Computed values

Sn₂PbCdZnSe₅ (Cm, #8) was studied in PBE, where its mean nearest-neighbour (NN) distance of lead for a coordination number of 6 equals 3.100 Å and its mean nearest-neighbour (NN) distance of tin for a coordination number of 6 equals 3.054 Å.
Within PBE, Ba₄SnPbO₈ (P2/m, #10) is found to have a mean nearest-neighbour (NN) distance of lead for a coordination number of 6 of 2.281 Å and a mean nearest-neighbour (NN) distance of tin for a coordination number of 6 of 2.204 Å.